According to r2SCAN+rVV10, an F atom (bonded to Hf of the surface) of reacted ClF3 (split into ClF (on O) and 2 × F (on Hf)) on bare m-HfO2(-111) surface (surface coverage 0.76 nm⁻²) (remark: other products may be lower) has a F–Hf bond length to the surface of 1.99 angstrom and a perpendicular height above the outermost heavy atom of the adsorbate-free substrate of 0.7 angstrom.